PET-OMAD-S (machine-learned potential) run on La₃Pt₃Bi₄ (I-43d, no. 220), (001) plane strained biaxially by -1% finished: volume = 25.6 Å³/atom